{"formula": "LiZn4AuSi4F30", "sg": "P-1", "xc": "r2SCAN+rVV10", "cell volume per atom [Å³/atom]": 10.8}
{"formula": "TlGa2(BO3)3", "sg": "P-3c1", "xc": "r2SCAN+rVV10", "total magnetic moment per atom [μB per atom]": 0.00}
{"formula": "MgMo6Se8(10-2)", "sg": "P-1", "xc": "DFT-r2SCAN", "surface energy σ [J m-2]": 0.41}
{"formula": "YSiBO5", "sg": "P2_1/c", "xc": "DFT-r2SCAN", "total magnetic moment per atom [μB per atom]": 0.00}
{"formula": "Tm3B5O12", "sg": "Pmna", "xc": "DFT-r2SCAN", "bulk modulus K [GPa]": 213}
{"formula": "BeTa12Mo11O48", "sg": "Fmm2", "xc": "r2SCAN+U", "remark": "the magnetic order is undecided", "largest local moment [μ_B]": 1.72, "μ0M [T]": 0.03, "ferromagnetic stabilization energy relative to the lowest competing magnetic order [meV per magnetic atom]": -47}
{"formula": "Zn4Te3Se", "sg": "P-43m", "xc": "DFT-r2SCAN", "ion-clamped dielectric constant (r²SCAN)": 7.52}
{"formula": "La2In3Bi3", "sg": "Pmmm", "xc": "r2SCAN+rVV10", "total magnetic moment per atom [μB per atom]": 0.00}